Simulation summary

CoCNO₂H₅Cl₂ (C2/c), neutral nitrogen vacancy, relative to the pure elements, supercell of 48 atoms by hybrid DFT (HSE06) (remark: doubtful: it includes the strain energy of another functional's geometry) => ΔEf 4.41 eV
Hf2 Nb2 S7 Te1 (Cm), nitrogen-for-sulfur substitution (site 2 of 7), 1 of 14 replaced by HSE06+D3(BJ) (remark: doubtful: it includes the strain energy of another functional's geometry) => ΔE_sub 0.89 eV
As4 Ba1 Cd2 Cs4 Sr1 (I-42m) by PET-OMAD-S+D3(BJ) (machine-learned potential) => bulk modulus B0 26 GPa
As2 Ba1 Fe1 Rh1 (I-4m2) by DFT (r2SCAN) => density of states within about 0.2 eV of the Fermi energy 0.455 states/eV per atom
In3 Sn1 (100) surface (I4/mmm), t_film = 7.0 Å by HISS => theoretical band gap 0.00 eV
Ge1 Nb1 Ta1 (Pnma), arsenic-for-germanium substitution, 1 of 8 replaced by DFT (r2SCAN) => a 6.798 Å, cell parameter along the b axis 3.545 Å, unit cell dimension c 8.470 Å, avg. dopant–NN distance (9 neighbors) 2.712 Å, ΔV_atom/V_atom -0.060 %
Ag2 B1 In1 S4 (100) surface (I-4), t_film = 8.3 Å by hybrid DFT (HSE06) => theoretical Eg (direct) 2.533 eV
LaV6Sn6 (P6/mmm), (10-11) surface, 8.4 Å film by hybrid DFT (HSE06) => theoretical band gap 0.00 eV